Simulation summary

formula & space group & functional & result \\
\hline
PaIn$_{3}$Y$_{2}$Te$_{6}$ & C2/m, No. 12 & r²SCAN+rVV10 & Y 4d partial density of states at the Fermi level per eV per Y atom 0.39; In 5s partial density of states at the Fermi level per eV per In atom 0.005; In 5p partial density of states at the Fermi level per eV per In atom 0.031; Pa 6d partial density of states at the Fermi level per eV per Pa atom 0.34; Pa 5f partial density of states at the Fermi level per eV per Pa atom 1.52; Te 5s partial density of states at the Fermi level per eV per Te atom 0.002 \\
RhCoSr$_{2}$O$_{6}$ & C2/m, No. 12 & r²SCAN+U & Sr 4d partial density of states at the Fermi level per eV per Sr atom 0.033; Co 3d partial density of states at the Fermi level per eV per Co atom 0.14; Rh 4d partial density of states at the Fermi level per eV per Rh atom 0.96; O 2p partial density of states at the Fermi level per eV per O atom 0.18 \\
BiIn$_{6}$Mg & C2/m, No. 12 & r2SCAN & In 5s partial density of states at the Fermi level per eV per In atom 0.097; In 5p partial density of states at the Fermi level per eV per In atom 0.31; Bi 6s partial density of states at the Fermi level per eV per Bi atom 0.044; Bi 6p partial density of states at the Fermi level per eV per Bi atom 0.38 \\
Zn$_{8}$PdTi$_{2}$ & C2/m, No. 12 & r2SCAN & Ti 3d partial density of states at the Fermi level per eV per Ti atom 1.08; Pd 4d partial density of states at the Fermi level per eV per Pd atom 0.16; Zn 3d partial density of states at the Fermi level per eV per Zn atom 0.009 \\
BiPd$_{4}$Sr$_{2}$As$_{3}$ & P$\bar{4}$m2, No. 115 & r2SCAN & Sr 4d partial density of states at the Fermi level per eV per Sr atom 0.32; Pd 4d partial density of states at the Fermi level per eV per Pd atom 0.35; Bi 6s partial density of states at the Fermi level per eV per Bi atom 0.043; Bi 6p partial density of states at the Fermi level per eV per Bi atom 0.38; As 4s partial density of states at the Fermi level per eV per As atom 0.057; As 4p partial density of states at the Fermi level per eV per As atom 0.52 \\
shandite-type Pb$_{2}$Rh$_{3}$Se$_{2}$ & - & r2SCAN & Rh 4d partial density of states at the Fermi level per eV per Rh atom 0.59; Pb 6s partial density of states at the Fermi level per eV per Pb atom 0.15; Pb 6p partial density of states at the Fermi level per eV per Pb atom 0.10; Se 4p partial density of states at the Fermi level per eV per Se atom 0.24 \\
CuTi$_{2}$As$_{3}$ & P$\bar{4}$m2, No. 115 & r2SCAN & Ti 3d partial density of states at the Fermi level per eV per Ti atom 1.01; Cu 3d partial density of states at the Fermi level per eV per Cu atom 0.15; As 4s partial density of states at the Fermi level per eV per As atom 0.006; As 4p partial density of states at the Fermi level per eV per As atom 0.20 \\
HfTiAs2 & P-3m1 & r2SCAN & Hf 5d partial density of states at the Fermi level per eV per Hf atom 0.48; Ti 3d partial density of states at the Fermi level per eV per Ti atom 0.87; As 4s partial density of states at the Fermi level per eV per As atom 0.004; As 4p partial density of states at the Fermi level per eV per As atom 0.048 \\